First-principles data

crystal, space group, theory, result
Y3AuAl3Ge2, P-62m, HSE03, mean atomic volume 20 Å³/atom
Pb4SeS2Te, No. 12, HSEsol, Hill shear modulus 31.33 GPa; Hill Young's modulus EH 79.18 GPa; maximum zone-centre vibrational frequency of the computational cell 190.7 cm^-1; Pb4S3Te–Pb4Se3Te mixing energy (C2/m endmembers as reference) -2.016 meV atom⁻¹; Poisson's ratio (Voigt–Reuss–Hill average) 0.264; aggregate compressional wave velocity VP 3.467 km s⁻¹
In2Ga2P3Sb, Cmm2, optB88-vdW, mean atomic volume 26 Å³/atom
MoSi2C3, No. 44, DFT-PBEsol, enthalpy of formation 0.2 eV atom⁻¹